CsRbHCl (R3m, no. 160), +1.6% biaxial strain parallel to (0001), zero out-of-plane strain
functional: DFT-r2SCAN
remark: without LO-TO splitting
highest zone-center phonon: 534 cm⁻¹

In₂Se₅S (P1, no. 1)
functional: rVV10
remark: without LO-TO splitting
highest zone-center phonon: 268 cm⁻¹